{"formula": "Y4Ni2SiGe3", "sg": "#8", "xc": "PBEsol", "calculated E_gap [eV]": 0.00}
{"formula": "Y2PtAg", "sg": "#123", "case": "(1 1 0) slab, film thickness 7.4 Å", "xc": "HSEsol", "calculated E_gap [eV]": 0.00}
{"formula": "RhCo2Pt", "case": "(100) film, about 7 Å thick, with Al for the outermost Co", "xc": "HSE06", "calculated E_gap [eV]": 0.00}
{"formula": "LaIr2In2", "sg": "#139", "case": "(1 0 0) slab, film thickness 8.6 Å", "xc": "BEEF-vdW", "calculated E_gap [eV]": 0.00}
{"formula": "MoTlOI4", "sg": "#5", "xc": "rVV10", "remark": "not the ground state", "calculated E_gap [eV]": 0.00}
{"formula": "B4P3As", "sg": "#156", "xc": "PBEsol", "calculated E_gap [eV]": 0.79}
{"formula": "ScAu", "sg": "Pm-3m", "case": "(110) surface, 19.0 Å film", "observed": "bulk ScAu (CsCl type, Pm-3m): band gap 0 eV (a metal, no gap)", "xc": "HSE06", "calculated E_gap [eV]": 0.00}
{"formula": "CdAtCl", "sg": "#5", "xc": "HSE06", "calculated E_gap [eV]": 3.11}
{"formula": "Ni7GaP2", "sg": "#139", "case": "(1 0 0) slab, film thickness 5.4 Å", "xc": "PBEsol", "calculated E_gap [eV]": 0.00}
{"formula": "HgZnSSe", "sg": "#160", "xc": "HSE06", "calculated E_gap [eV]": 0.75}
{"formula": "V8W", "sg": "#139", "case": "(1 0 1) slab, film thickness 5.7 Å", "xc": "HSEsol", "calculated E_gap [eV]": 0.00}
{"formula": "MnNb2S6", "sg": "#12", "case": "sheet, 1 monolayer", "xc": "HSE06", "remark": "not the ground state", "calculated E_gap [eV]": 0.00}
{"formula": "RbCl2F", "sg": "#123", "xc": "r²SCAN+rVV10", "calculated E_gap [eV]": 2.69}
{"formula": "AuAl", "sg": "P4/nmm", "case": "(110) surface, 10.0 Å film", "observed": "bulk AuAl (monoclinic B31, P21/m): band gap 0 eV (metallic, no gap)", "xc": "HSE06", "calculated E_gap [eV]": 0.00}
{"formula": "Ti4NbW3Cu4", "sg": "I4mm", "xc": "LDA", "calculated E_gap [eV]": 0.00}
{"formula": "SnZnO2", "sg": "#2", "xc": "HISS", "calculated E_gap [eV]": 2.60}
{"formula": "Ta3WC4", "sg": "#12", "xc": "HISS+SOC", "calculated E_gap [eV]": 0.00}
{"formula": "K2PuCl6", "sg": "#12", "xc": "HSE06", "calculated E_gap [eV]": 3.21}
{"formula": "RhAl3", "sg": "#194", "case": "(0001) slab, film thickness 7.7 Å", "xc": "HSE06", "calculated E_gap [eV]": 0.00}
{"formula": "Ag2Cu3", "sg": "#139", "case": "(1 0 1) slab, film thickness 8.2 Å", "xc": "MS0", "calculated E_gap [eV]": 0.00}
{"formula": "TiMn2S6", "sg": "#12", "case": "sheet, 1 monolayer", "xc": "HSE06", "remark": "doubtful: the k-points may have missed a band edge, or a crossing of bands", "calculated E_gap [eV]": 0.71}
{"formula": "MgSc3In2", "sg": "#123", "case": "(1 1 0) slab, film thickness 10.0 Å", "xc": "HSE06", "calculated E_gap [eV]": 0.00}
{"formula": "ordered Cd0.5Hg0.5S", "sg": "#166", "case": "(10-10) slab, film thickness 5.9 Å", "xc": "HSEsol", "calculated E_gap [eV]": 1.04}
{"formula": "HfNb2Mo8", "sg": "#12", "case": "(1 1 0) slab, film thickness 9.3 Å", "xc": "rev-vdW-DF2", "calculated E_gap [eV]": 0.00}